Simulation summary

* monoclinic HfO2 (space group P21/c), Sc on Hf's site next to a vacancy of O, on the O site with 3 Hf neighbours at a mean 2.08 Å, net spin 1 μB at charge 0 and 0 μB at charge -1, in a metastable form at charge -1: r2SCAN (remark: such barriers missed their lab check, and real ones can be far lower) electron capture barrier Eb (classical, CCD, initial charge state q = 0) 0.00 eV, Marcus barrier for electron capture in charge state 0 0.00 eV
* pristine (10-10) face of AlN, ordered monolayer of the alcohol C4H10O (R-OH → RO* + H*, R = butyl, H* on a surface anion), coverage 2.59 molecules nm⁻², 2 per surface cell: optB88-vdW on rev-vdW-DF2 geometries (remark: not checked against measurements) reaction energy per molecule relative to the uncoated surface and gas-phase molecules (negative = favorable) -3.66 eV
* wurtzite ZnO, Cr_Zn defect, total magnetic moment 2 μB for q = +2 and 3 μB for q = +1: DD-r2SCAN + one-dimensional multiphonon theory with HSE06 coupling (remark: from an extrapolated curve; other routes probably dominate; such values missed their lab check badly, and real capture can be far faster) σn (direct multiphonon, 300 K, q = +2) 2.8e-16 cm²
* one Ta atom adsorbed on a monolayer of h-BN: PBEsol (remark: the same calculation in r2SCAN+rVV10 missed its lab check on metal adatoms; functionals disagree on its spin) ΔE_ads from the free atom (negative = exothermic) -1.122 eV
* shorted Al0.86B0.14N thin-film capacitor (wurtzite structure, (0001) orientation) with MoN(0001) electrodes terminated by molybdenum, 8 cation planes thick, ordered alloy with zigzag chains of the rarer cation, NiAs-type MoN strained to fit the film, single domain: TASK on r2SCAN+rVV10 geometries (remark: the same calculation in HSE06 missed its lab check; the electrode is strained by up to 6.4%; an interface reacted) Φn (P pointing away from the interface) 3.06 eV, φBn at the interface where P points from the film into the electrode 3.25 eV, p-type Schottky barrier with polarisation pointing away from the interface 3.07 eV, hole barrier height for polarization directed toward the interface 2.88 eV
* zincblende ZnS, Pb_Zn defect, total magnetic moment 1 μB for q = +1 and 0 μB for q = 0: r2SCAN + one-dimensional multiphonon theory with HSE06 coupling (remark: other routes probably dominate; depends on where the coupling is taken; such values missed their lab check badly, and real capture can be far faster) direct multiphonon hole capture cross-section at 300 K, charge state 0 1.8e-19 cm²
* α-cristobalite SiO2(101) with 4.9 single silanols per nm², reaction O-SiH3* + H2Se → O-SiH2(SeH)* + H2 (co-reactant's ligand exchange; following O-H* + SiH3(NiPr2) → O-SiH3* + HNiPr2; the grafted Si is bonded to one O of the surface), 1.63 nm² cell: HSE06-D3(BJ)//r2SCAN+rVV10 with a CCSD(T) cluster correction (remark: r2SCAN+rVV10 missed its lab check on barriers) barrier height ΔE‡ referenced to the adsorbed reactant state 1.95 eV, energy of the transition state with respect to the infinitely separated reactants 1.49 eV, reverse activation barrier Ea,r with respect to the adsorbed products 2.31 eV
* wurtzite GaN, B_Ga-Ga_i, charge 0, Cs symmetry, local vibrational mode: the highest of 4, mainly a stretch of N-B: RPBE at r2SCAN's lattice harmonic wavenumber 1531 cm-1